Crystal, Symmetry, Case, lab value, Method, Remark, Result
HfTaWN3, P3m1, -, -, DFT (r2SCAN), -, mass per unit volume 15.06 g cm⁻³; average nearest-neighbor distance 2.195 angstrom; a-axis length 3.098 angstrom; lattice parameter c 7.767 angstrom; mean W-site bond distance (CN = 6) 2.204 angstrom
Sn3S2Te, P-3m1, on the lattice of Pb3S2Te, -, optPBE-vdW, doubtful: the gap is so narrow that the bands may be crossed or inverted, theoretical band gap 0.09 eV
tetragonal Mg₅Zr₃, I4/mmm, "ε_biax = -4.5% in the (001) plane, all other strains zero", -, DFT (r2SCAN), -, DOS near E_F (about ±0.2 eV) 0.823 states/eV per atom; energy difference ΔE with respect to the unstrained lattice 38.60 meV/atom; direction-averaged in-plane stress σ_ip (positive for tension) -6.955 GPa
HfFeNiSi2, I-4m2, -, -, PET-OMat-S (machine-learned potential), -, incompressibility 188 GPa
TiZrCN, P4mm, -, -, PBEsol+DMFT, -, largest long-lived d-shell local moment in the paramagnetic state 0.074 μB; largest instantaneous d-shell magnetic moment 1.493 μB; mass enhancement m*/m 1.105
Cd2Zn2SSe3, R3m, -, -, PET-OMAD-S (machine-learned potential), -, average volume per atom 24.3 A^3/atom
trigonal ScCsSe₂O₈, P-3m1, -, -, DFT (r2SCAN), -, median optical transition energy 10.47 eV
MgAu2SiSe4, I-42m, -, -, DFT (PBEsol), -, mass per unit volume 6.453 g cm⁻³; average nearest-neighbor distance 2.417 angstrom; a-axis length 5.845 angstrom; lattice parameter c 11.48 angstrom; mean Au-site bond distance (CN = 4) 2.576 angstrom
rhombohedral Sr₄IrAg₃, R-3m, -, -, DFT (r2SCAN), -, ΔH_f -0.20 eV/atom
Ta2N, P-31m, -2.4% uniaxial strain along [1-100], "unstrained Ta2N (hexagonal): density = 15.8 g/cm³; unstrained Ta2N (β, P-31m): a = 5.285, c = 4.919 Å", DFT (r2SCAN), -, a-axis length 5.203 angstrom; lattice parameter c 4.976 angstrom; mass per unit volume 15.81 g cm⁻³; average nearest-neighbor distance 2.134 angstrom; shortest Ta–neighbor distance in the first coordination shell 2.125 angstrom; maximum first-shell Ta–neighbour separation r_max 2.170 angstrom
tetragonal triiron boride, I-42m, -, -, DFT-LDA, -, DOS near E_F (about ±0.4 eV) 1.132 states/eV per atom; DOS spin polarization near E_F 5.59 %; largest local magnetic moment (spin contribution) 1.585 μB
rhombohedral Zr₂FeAl₃, R-3m, up-up-down-down antiferromagnetic order, -, DFT (PBEsol), -, DOS near E_F (about ±0.4 eV) 0.979 states/eV per atom; largest local magnetic moment (spin contribution) 1.570 μB; energy relative to the FM-initialized state 18.33 meV per Fe atom